At the PBE level, Bi2 Li1 Na1 O6 (R3) (on the lattice of NaLiNb2O6) shows a lowest optical phonon at the zone centre (negative if imaginary) of 158.1 cm⁻¹. According to r2SCAN, Au2 Mn1 (I4/mmm) has a lowest optical phonon at the zone centre (negative if imaginary) of 101.0 cm⁻¹. According to PBEsol+D3(BJ)-ATM, As1 Ga3 P2 (P3m1) has a lowest optical phonon at the zone centre (negative if imaginary) of 59.82 cm⁻¹. According to PBE, B1 C2 N1 (Pmm2) has a lowest optical phonon at the zone centre (negative if imaginary) of 699.6 cm⁻¹ and a mean electronic relative permittivity of 5.772. According to LDA, Br2 Cu3 I1 (P-3m1) has a lowest optical phonon at the zone centre (negative if imaginary) of -37.32 cm⁻¹. According to r2SCAN, magnesium silicon phosphide (P3m1) (on the lattice of MgSiAs2) has a lowest optical phonon at the zone centre (negative if imaginary) of 103.1 cm⁻¹. According to PBEsol, scandium tantalate (I-4m2) has a lowest optical phonon at the zone centre (negative if imaginary) of 109.0 cm⁻¹, a mean electronic relative permittivity of 4.803, a long-wavelength refractive index (mean over directions) of 2.192 and a birefringence (extraordinary less ordinary index) of -0.087. According to SevenNet-l3i5 (machine-learned potential), O3 Ti1 Y1 (R3c) has a lowest optical phonon at the zone centre (negative if imaginary) of 137.9 cm⁻¹. At the LDA level, Ge3 Si3 Sn2 (P3m1) shows a lowest optical phonon at the zone centre (negative if imaginary) of 41.65 cm⁻¹. According to PBE+D3(BJ), 3R-MoS2 (R3m) (-2% biaxial strain in the (0001) plane) has a lowest optical phonon at the zone centre (negative if imaginary) of 290.4 cm⁻¹ and a mean electronic relative permittivity of 12.76. Experiment gives unstrained MoS2 (2H, P63/mmc) an electronic permittivity of 15.2 (in the basal plane, 298 K, Lorentz oscillator reflectance fit). According to PET-OMAD-S+D3(BJ) (machine-learned potential), wurtzite gallium antimonide (P63mc) (+0.5% biaxial strain in the (0001) plane) has a lowest optical phonon at the zone centre (negative if imaginary) of 36.74 cm⁻¹. At the PBE level, Ga1 N3 Sc2 (Immm) shows a lowest optical phonon at the zone centre (negative if imaginary) of 74.44 cm⁻¹, a mean electronic relative permittivity of 9.854 and a long-wavelength refractive index (mean over directions) of 3.139. At the PBEsol level, Nb3 W1 (P4/mmm) shows a lowest optical phonon at the zone centre (negative if imaginary) of 152.1 cm⁻¹. At the SevenNet-0 (machine-learned potential) level, I2 Mg4 N1 Sb1 (I-4m2) shows a lowest optical phonon at the zone centre (negative if imaginary) of -305.3 cm⁻¹. At the PBE+D4 level, β′-AuZn (+1.5% shear strain between [001] and [110]) (remark: doubtful: the differences between the cells may be largely numerical noise or rounding) shows a lowest optical phonon at the zone centre (negative if imaginary) of 158.0 cm⁻¹. According to Tersoff (force field), Ge1 Si1 (Pmma) (-1% biaxial strain in the (010) plane) has a lowest optical phonon at the zone centre (negative if imaginary) of 178.5 cm⁻¹. According to GFN1-xTB (tight binding), Ga3AlAs4 (Pmm2) (-1% biaxial strain in the (100) plane) has a lowest optical phonon at the zone centre (negative if imaginary) of 55.28 cm⁻¹. At the PET-OMat-S (machine-learned potential) level, Hf1 Ir1 Si1 (P-62m) shows a lowest optical phonon at the zone centre (negative if imaginary) of 59.75 cm⁻¹. According to PBEsol, a 2D form of germanium telluride (-1% biaxial strain in its plane) has a lowest optical phonon at the zone centre (negative if imaginary) of 45.07 cm⁻¹. At the Stillinger-Weber (force field) level, CdHg3STe3 (Pmm2) shows a lowest optical phonon at the zone centre (negative if imaginary) of 42.09 cm⁻¹. According to PET-OMat-S (machine-learned potential), C2 Nb1 Ta1 (P-6m2) has a lowest optical phonon at the zone centre (negative if imaginary) of 140.8 cm⁻¹. At the PET-MAD-S 1.6+D3(BJ) (machine-learned potential) level, Cd1 Pb1 Se2 (P3m1) shows a lowest optical phonon at the zone centre (negative if imaginary) of -27.37 cm⁻¹. At the PBEsol level, cassiterite (tin dioxide) (+2.4% biaxial strain in the (110) plane, other dimensions held) shows a lowest optical phonon at the zone centre (negative if imaginary) of 128.8 cm⁻¹. According to PBE, CdMnS2 (P3m1) (remark: not the ground state) has a lowest optical phonon at the zone centre (negative if imaginary) of 50.96 cm⁻¹.